Computed values

formula & space group & system & functional & near-Fermi-level density of states (DOS, window half-width ≈ 0.4 eV) [states/eV per atom] \\
\hline
rock-salt HfC & Fm-3m & - & DFT (PBEsol) & 0.140 \\
HfTiC & Cmmm & substitutional vanadium impurity at the Ti site, 1 in 8 & DFT (PBEsol) & 0.590 \\